First-principles data

Calculations on tellurium on the selenium site (site 1 of 2) in rhombohedral Y8C3NSe4 (space group R-3m) (1 in 8) with MS-B86bl (remark: doubtful: it includes the strain energy of another functional's geometry) yield a substitution energy of 1.43 eV.
With PBEsol, we obtain for HfRhPtZn (space group I-4m2) a density of states within about 0.4 eV of the Fermi level of 0.298 states/eV per atom.
With LDA, we obtain for the (110) surface plane of tetragonal Fe4Pt4Ni (space group I4/mmm) (11.4 Å film) a work function of 4.89 eV.
With r2SCAN, we obtain for monoclinic PdNiSb4 (space group P21/c) a lattice constant a of 6.404 Å, a lattice constant b of 6.399 Å, a lattice constant c of 6.394 Å, a density of 8.266 g/cm³, a mean distance to the nearest neighbour of 2.600 Å and a β of the conventional cell of 90.43 °.
With r²SCAN+rVV10, we obtain for the (11-20) surface of BaSbAsO6 (space group P312) (10.3 Å film) a calculated smallest direct gap of 3.115 eV.
Calculations on a neutral carbon vacancy in tetragonal aluminium monoxycarbide (space group P-4m2) (32-atom cell) with DD-RSH-CAM yield a calculated gap between filled and empty levels of 0.893 eV.
With LDA, we obtain for neutral gallium on the indium site in orthorhombic InGaAl3N5 (space group Imm2) (50-atom cell, from the pure elements) (remark: doubtful: it includes the strain energy of another functional's geometry) a defect formation energy of -1.25 eV.
Calculations on orthorhombic SrNi2ZnF8 (space group Cmmm) with DSH yield a calculated widest gap near the Fermi level of 9.704 eV, a calculated gap between filled and empty levels of 9.704 eV and a largest spin moment on one atom of 1.879 μB.
Calculations on cubic niobium stannide with r2SCAN yield a density of states within about 0.4 eV of the Fermi level of 1.107 states/eV per atom.
Calculations on the (100) surface plane of tetragonal YIn6 (space group P4/nbm) (9.8 Å film) with LDA yield a work function of 4.16 eV.
With TM, we obtain for monoclinic WTa6 (space group C2/m) a density of states within about 0.4 eV of the Fermi level of 1.160 states/eV per atom.
With LDA, we obtain for sulfur on the bromine site in hexagonal YHBrI (space group P63mc) (1 in 8) (remark: doubtful: the moment doesn't fit the electron count, so bands are partly filled on this k-mesh) a net spin moment of the cell of 0.768 μB and a largest spin moment on one atom of 0.212 μB.
Calculations on tetragonal TaCu2Al (space group P4/mmm) with LDA yield a calculated band gap of 0.00 eV.
Calculations on a neutral S vacancy (site 1 of 3) in MgHf4S8 (space group C2/m) (26-atom cell) with PBEsol yield a density of states within about 0.4 eV of the Fermi level of 0.388 states/eV per atom.
With r2SCAN, we obtain for hexagonal Sr2Pd6CuAg3 (space group P-6m2) an energy of formation of -0.36 eV per atom.
Calculations on Mn substituting for W in WMo5Al2 (space group P-4m2) (1 in 4) with PBEsol yield a density of states within about 0.4 eV of the Fermi level of 0.470 states/eV per atom.